Within r2SCAN, the (021) surface plane of HfTiO4 (hafnium titanate) [P2/c] is found to have a surface energy γ of 1.39 J/m2.
Within r2SCAN, Ti7Pt8AlSi8 [F-43m] is found to have a formation energy per atom of -1.00 eV atom⁻¹.
Pd6Cu4Au6B [Im-3m] was studied in r2SCAN, where its calculated electronic band gap equals 0.00 eV.
Zr3SiC2 [P63/mmc] was studied in a learned potential, on slabs that it relaxed and DFT didn't, where its Wulff-averaged surface energy from slabs optimized by a machine learning interatomic potential without DFT relaxation equals 2.45 J/m2, its Wulff area fraction of the main facet family from slabs relaxed with a machine-learning potential but not with DFT equals 47 %, its equilibrium morphology flatness from MLFF-optimised slabs without DFT re-optimisation equals 1, its equilibrium crystal shape (ECS) elongation from MLFF-relaxed slabs without DFT relaxation equals 1.16 and its ECS sphericity from MLFF-relaxed slabs without DFT relaxation equals 0.94.
Within r²SCAN+rVV10, W2Te2SeS [P21] is found to have a modulus of rigidity of 25 GPa and a Young's modulus (Y) of 64 GPa.
Within r2SCAN, Zn7Ge(SH)12F4 [C2] is found to have a net spin moment of 0.00 μB per atom.
The (210) surface plane of KNiBO3 [P213] was studied in r²SCAN+U, where its surface energy γ equals 0.72 J/m2.
Within r²SCAN+rVV10, Ac3GeTe2 [I4/mmm] is found to have a formation energy per atom of -1.56 eV atom⁻¹.
spinel Y2CdS4 was studied in r2SCAN, where its net spin moment equals 0.00 μB per atom.
Within r2SCAN, La47NbAl16 [I4/mmm] (non-spin-polarized) is found to have a density of 5.97 g/cm³, a cohesive energy Ec of 4.09 eV atom⁻¹ and a density of states at the Fermi level of 1.115 per eV per atom.
Within r2SCAN, Ir2GeSi [P21/c] is found to have a net spin moment of 0.00 μB per atom.
Ni5SnO8 [Cmmm] was studied in r²SCAN+U, where its average volume per atom equals 10.5 Å³ per atom.
Within r2SCAN, the (10-10) surface plane of Zr2CO [P63/mmc] is found to have a work function Φ of 2.99 eV.
Within r2SCAN, the (100) surface plane of KThPt4 [F-43m] (differently terminated) is found to have a surface energy γ of 1.15 J/m2.
Within r²SCANh, ZnIn2SnSb4 [I-42m] is found to have a net spin moment of 0.00 μB per atom.
Within r²SCAN+rVV10, In3BiSe [P21/m] is found to have a bulk modulus of 28 GPa.
TaWTe2S2 [R-3m] was studied in optB86b-vdW, where its density equals 8.59 g/cm³, its E_hull (compound itself excluded from the hull) equals 63 meV/atom and its density of states at the Fermi level equals 0.57 per eV per atom.
Within the study of a defect (r²SCAN, along one configuration coordinate), a Te-on-I substitution in KSr4P2I3 [P-3m1] is found to have a Huang–Rhys parameter S of the defect center of 17.2.
Within r²SCAN+rVV10, PdMo13S26 [R3] is found to have an average volume per atom of 18.5 Å³ per atom.
Within HSE06 with spin-orbit coupling, Bi2Ge3Se6 [R3m] is found to have an Eg(HSE06) − Eg(HSE06+SOC) of 0.00 eV.
The (110) surface plane of Pt4Si [Cmmm] was studied in r2SCAN, where its surface energy γ equals 1.74 J/m2.
TiW3 [Cmcm] was studied in r2SCAN, where its calculated electronic band gap equals 0.00 eV.
Within derived from a search for surface states (r²SCAN), Mg11ZnP4N4 [P1] (remark: may differ on a face or cut of like energy) is found to have a bulk bandgap retention at the surface with a semilocal functional of 86 %.
Within r²SCAN+rVV10, BaNd2S4 [Pnma] is found to have a formation energy per atom of -2.45 eV atom⁻¹.
Li2CaMg4Al2N6 [P-1] was studied in r2SCAN, where its calculated electronic band gap equals 2.88 eV.
BaHg [Pm-3m] was studied in r2SCAN, where its bulk modulus equals 27 GPa.
Within r2SCAN, the (01-12) surface plane of Al6Ge5 [R-3c] is found to have a VBM depth below vacuum of 4.64 eV.
The (10-10) surface of In8Te [P-3m1] was studied in r²SCAN+rVV10, where its work function Φ equals 4.02 eV.
Within r²SCAN+rVV10, the (001) surface plane of MgZnAs2 [P212121] (against: TiO2) (remark: about 0.3 eV more on a face of like energy) is found to have an ionization energy (IE) calculated with a semilocal XC functional of 4.32 eV and an electron affinity χ from a semilocal functional of 3.51 eV.
Within r2SCAN, CsPr5Ru9Ir3Si10Bi2 [Pmm2] is found to have a formation energy per atom of -0.83 eV atom⁻¹.
Ba2GaRhSe5 [P-1] was studied in r2SCAN, where its formation energy per atom equals -1.35 eV atom⁻¹.
Within r²SCAN+rVV10, YZrGe2 [Pmn21] is found to have a mean formation energy of a set of vacancies of 1.99 eV.